DFT results

formula  system  method  remark  core-level C 1s binding energy (from the Fermi level, calibrated to one measured line) [eV]
bare Mo(110)  C atom (bonded to O and Ru, and to 3 Mo of the surface; one of 3 alike) of intact adsorbed tricarbonyl(2,3-dimethylbutadiene)ruthenium, coverage 0.89 per nm²  r2SCAN ΔSCF on r2SCAN+rVV10 geometries  its lab check passed, but had no case like this; at best metastable, as a reacted form is lower  284.70